Simulation summary

According to SevenNet-0 (machine-learned potential), Ta2ScYO8 [P2, no. 3] ((001)-plane biaxial strain: +1%) has an energy relative to the unstrained structure of 1.848 meV per atom and a mean in-plane stress σ_∥ (positive = tensile) of 2.328 GPa.
According to PBEsol, Zn4Cd3MgO8 [Pm, no. 6] ([001] axis strained by +2.25%, remaining dimensions unchanged) has an energy relative to the unstrained structure of 3.727 meV per atom and a σ_uniaxial (tensile > 0) of 4.255 GPa.
According to GFN1-xTB (tight binding), a nanosheet of CuI (uniaxial strain ε_yy = -3%, y in-plane and ⊥ shortest lattice vector) has an energy relative to the unstrained structure of 3.538 meV per atom and a 2D uniaxial stress σ (positive in tension) of -0.789 N/m.
According to EAM (force field), AlAg [R-3m, no. 166] (uniaxial strain ε = +2.4% along [0001]) (remark: doubtful: it relaxed to a cell whose proportions differ from the given one's by over 8%) has an energy relative to the unstrained structure of 2.636 meV per atom and a σ_uniaxial (tensile > 0) of 1.976 GPa.
According to MACE-MPA-0+D3(BJ) (machine-learned potential), rutile SnO2 ((001) plane strained biaxially by +2%, remaining dimensions unchanged) has an energy relative to the unstrained structure of 10.95 meV per atom and a mean in-plane stress σ_∥ (positive = tensile) of 6.744 GPa.
According to non-SCC DFTB (tight binding), high quartz (SiO2) ((11-20) plane strained biaxially by +1.6%, remaining dimensions unchanged) has an energy relative to the unstrained structure of 6.956 meV per atom and a mean in-plane stress σ_∥ (positive = tensile) of 5.207 GPa.
According to PET-MAD-S 1.6 (machine-learned potential), Ag2CuIn [P3m1] (-0.75% biaxial strain in the (0001) plane) has an energy relative to the unstrained structure of 0.699 meV per atom and a mean in-plane stress σ_∥ (positive = tensile) of -0.878 GPa.
According to GFN1-xTB (tight binding), Ni4Si3Ge [Pm, no. 6] ((010)-plane biaxial strain: -2.25%) (remark: doubtful: it relaxed to a cell whose proportions differ from the given one's by over 8%) has an energy relative to the unstrained structure of 5.242 meV per atom and a mean in-plane stress σ_∥ (positive = tensile) of -2.503 GPa.
According to PET-OMat-S (machine-learned potential), CoFeB2 [Amm2, no. 38] (+3% shear deformation between [001] and [100]) has an energy relative to the unstrained structure of 4.207 meV per atom and a shear component of the stress tensor of 5.712 GPa.
At the MACE-MPA-0 (machine-learned potential) level, Nb3TaO8 [C2/m, no. 12] (uniaxial strain ε = -2% along [100]) shows an energy relative to the unstrained structure of 1.899 meV per atom and a σ_uniaxial (tensile > 0) of -2.378 GPa.
According to PBE, polar orthorhombic HfO2 [Pca2_1, no. 29] ((001)-plane biaxial strain: -1.5%) has an energy relative to the unstrained structure of 7.202 meV per atom and a mean in-plane stress σ_∥ (positive = tensile) of -6.962 GPa.
At the r2SCAN level, SnSi4Ge5 [Imm2, no. 44] ((001)-plane biaxial strain: -1%) shows an energy relative to the unstrained structure of 2.315 meV per atom and a mean in-plane stress σ_∥ (positive = tensile) of -1.534 GPa.